Simulation summary

1. RhBaSi (P2₁3, no. 198): r2SCAN V/N 24 Å³/atom
2. ordered Cd₀.₅Hg₀.₅S (Pna2₁, no. 33), biaxial ε∥ = +1.5%, (001) plane: DD-r2SCANH+SOC calculated minimum vertical band gap 1.505 eV
3. Hf₄BP₃ (Pm3̄m, no. 221), P = 6 GPa: PBEsol V/N 16 Å³/atom
4. Bi₂Sr₅OTe (P4/mmm, no. 123): PET-OMat-S (machine-learned potential) V/N 34 Å³/atom
5. C₁₀H₈Br₂F₂N₂Pd (P1̄, no. 2), P = 0.5 GPa: LDA (remark: doubtful) reciprocal of the direction-averaged inverse hole effective mass 2.704 m_e
6. ordered W₀.₇₅Mo₀.₂₅S₂ (P6̄m2, no. 187): GFN1-xTB (tight binding) (remark: doubtful: it relaxed to a cell whose proportions differ from the given one's by over 8%) V/N 17 Å³/atom
7. Al₆PdCa (P4/mmm, no. 123): PBEsol reflectivity at 589 nm 61.93 %, optical constant n at 589 nm 3.799, extinction coefficient k at 589 nm 4.109, optical constant n at 193 nm 0.751, extinction coefficient k at 193 nm 1.894
8. triiron boride (Pnma, no. 62): r2SCAN calculated electronic band gap 0.0 eV